First-principles data

Compound & Case & Method & Remark & Result \\
\hline
the reaction HCOOH* → CHOH* + O* on Mo(110) precovered with 5.3 Br per nm² & 1.12 nm² cell & rev-vdW-DF2 & this method missed its lab check on clean surfaces' barriers; the layer rearranges into a higher form than its reference, and a lower one may exist; the barrier may be too high, as the path starts above the reactants' lowest state & activation barrier from the adsorbed reactant 0.37 eV \\
reaction Ru(CH2CHCHCH2)(PhEt)* → Ru(CH2CHCHCH2)* + PhEt* on Ru(0001) precovered with 7.5 NH per nm² & 1.59 nm² cell, PhEt: ethylbenzene & r²SCAN+rVV10//rev-vdW-DF2 & the same calculation in rev-vdW-DF2 missed its lab check on clean surfaces' barriers; the saddle is mainly another motion than the bond's breaking & activation barrier from the adsorbed reactant 0.40 eV; energy of the transition state relative to the gas-phase reactant -1.19 eV; energy of the transition state less that on the clean surface, both relative to the gas 2.63 eV \\
SiF$_2$N(CH$_3$)$_2$_ads → SiFN(CH$_3$)$_2$_ads + F_ads on silicon-terminated TiSi$_2$(111) with the C54 structure & - & r²SCAN+rVV10//rev-vdW-DF2 & the same calculation in rev-vdW-DF2 missed its lab check & activation barrier from the adsorbed reactant 0.94 eV \\
surface reaction Al(CH$_3$)F_ads → AlF_ads + CH$_3$_ads over Rh(111) & - & rev-vdW-DF2 & this method missed its lab check & activation barrier from the adsorbed reactant 0.01 eV \\
reaction Si(CH3)(OC(CH3)(CHC(CH3)(O)))* → acac* + SiCH3* on Ir(111) & acac: acetylacetonate & RPBE//rev-vdW-DF2 & - & activation barrier from the adsorbed reactant 0.59 eV \\
CH$_3$CH(CH$_3$)CH$_3$* → CH$_3$CH(CH$_2$)CH$_3$* + H* on the Al-terminated Al$_3$Ta(110) surface & - & optB88-vdW//rev-vdW-DF2 & the same calculation in rev-vdW-DF2 missed its lab check & activation barrier from the adsorbed reactant 1.71 eV; energy of the transition state relative to the gas-phase reactant 1.27 eV \\
reaction cyclo[CH2CH2CH2CH2CH2CH]* → cyclo[CH2CH2CH2CH2CHCH]* + H* on Si-terminated hexagonal MoSi2(10-11) & - & rev-vdW-DF2 & this method missed its lab check & activation barrier from the adsorbed reactant 1.40 eV \\